DFT results

compound; space group; method; result
Pt6MnGe; P4/mmm; r²SCAN + spin-orbit coupling; "magnetic anisotropy constant K 0.22 MJ/m³; magnetocrystalline energy 0.17 meV per magnetic atom"
ZnPt5V4; P4/mmm; r²SCAN + spin-orbit coupling; "magnetic anisotropy constant K -1.90 MJ/m³; magnetocrystalline energy -0.42 meV per magnetic atom"
ZnPt2TiLa; I-4m2; r²SCAN + spin-orbit coupling; "magnetic anisotropy constant K -0.63 MJ/m³; magnetocrystalline energy -0.39 meV per magnetic atom"
Cr5C2; C2/c; r²SCAN + spin-orbit coupling; "magnetic anisotropy constant K 0.049 MJ/m³; magnetocrystalline energy 0.0042 meV per magnetic atom"
CuNi16La2; R3m; r²SCAN + spin-orbit coupling; "magnetic anisotropy constant K 0.68 MJ/m³; magnetocrystalline energy 0.064 meV per magnetic atom; magnetocrystalline anisotropy field μ₀H_A 4.6 T; hardness parameter κ 2.47; upper bound on (BH)_max 28 kJ/m³"
Al4Ni15V; P4/mmm; r²SCAN + spin-orbit coupling; "magnetic anisotropy constant K 0.072 MJ/m³; magnetocrystalline energy 0.012 meV per magnetic atom"
InMnBr3; Pnma; r²SCAN + spin-orbit coupling; "magnetic anisotropy constant K 0.010 MJ/m³; magnetocrystalline energy 0.0089 meV per magnetic atom"
MnRb2BrCl5; I4mm; r²SCAN + spin-orbit coupling; "magnetic anisotropy constant K -0.066 MJ/m³; magnetocrystalline energy -0.099 meV per magnetic atom"
Ni2RhPt5; Pbam; r²SCAN + spin-orbit coupling; "magnetic anisotropy constant K 1.20 MJ/m³; magnetocrystalline energy 0.28 meV per magnetic atom; magnetocrystalline anisotropy field μ₀H_A 8.9 T; hardness parameter κ 3.63; upper bound on (BH)_max 23 kJ/m³"
Ni5Al; C2/m; r²SCAN + spin-orbit coupling; "magnetic anisotropy constant K 0.41 MJ/m³; magnetocrystalline energy 0.033 meV per magnetic atom; magnetocrystalline anisotropy field μ₀H_A 2.5 T; hardness parameter κ 1.76; upper bound on (BH)_max 33 kJ/m³"
CrCs3F7; Pbam; r²SCAN + spin-orbit coupling; "magnetic anisotropy constant K 0.012 MJ/m³; magnetocrystalline energy 0.016 meV per magnetic atom"
RuPdCl6; C2/m; r²SCAN + spin-orbit coupling; "magnetic anisotropy constant K 0.13 MJ/m³; magnetocrystalline energy 0.15 meV per magnetic atom"
Bi2FeZr3Sc3; P-62m; r²SCAN + spin-orbit coupling; "magnetic anisotropy constant K 0.16 MJ/m³; magnetocrystalline energy 0.21 meV per magnetic atom"
FeCo2Pt8; C2/m; r²SCAN + spin-orbit coupling; "magnetic anisotropy constant K 1.92 MJ/m³; magnetocrystalline energy 0.63 meV per magnetic atom; magnetocrystalline anisotropy field μ₀H_A 6.4 T; hardness parameter κ 2.06; upper bound on (BH)_max 113 kJ/m³"
GdKSe4; P4/nbm; r²SCAN + spin-orbit coupling; "magnetic anisotropy constant K -0.35 MJ/m³; magnetocrystalline energy -0.35 meV per magnetic atom"
FeWSi; Pnma; r²SCAN + spin-orbit coupling; "magnetic anisotropy constant K 5.86 MJ/m³; magnetocrystalline energy 1.4 meV per magnetic atom"